First-principles data

- bare Ru(0001) versus β-Si3N4(0001) with 6.0 OH and 6.0 NH per nm², initial uptake of tricarbonyl(1,3-cyclohexadiene)ruthenium with no inhibitor, precursor at 10 Pa: transition-state theory on r2SCAN+rVV10 (no better than guessing on published processes) (remark: this method missed its lab check on sticking probabilities; first steps on ideal surfaces, not a film's selectivity; the limits are for a further step that takes 1 s or no time; the slab has a lower form; this approach missed its lab check on selectivity; uptake on Ru(0001) may be too high) lower end of the estimated range of log10 of the Ru(0001) versus hydroxylated Si₃N₄ uptake-rate ratio at 150 °C 12.3, lower end of the estimated range of log10 of the Ru(0001) versus hydroxylated Si₃N₄ uptake-rate ratio at 250 °C 10.9, lower end of the estimated range of log10 of the Ru(0001) versus hydroxylated Si₃N₄ uptake-rate ratio at 350 °C 9.9, upper bound of log10 of the Ru(0001)-to-hydroxylated-Si₃N₄ uptake-rate ratio at 150 °C 16.0, upper bound of log10 of the Ru(0001)-to-hydroxylated-Si₃N₄ uptake-rate ratio at 250 °C 13.9, upper bound of log10 of the Ru(0001)-to-hydroxylated-Si₃N₄ uptake-rate ratio at 350 °C 12.4